{"formula": "ruthenium substituted for silicon at the (110) twin boundary in MnP-structured NiSi", "case": "1 solute atom per 0.68 nm²", "xc": "PBEsol", "remark": "not checked against measurements", "segregation energy from a substitutional site in bulk NiSi (negative if bound) (most stable site) [eV]": -1.15}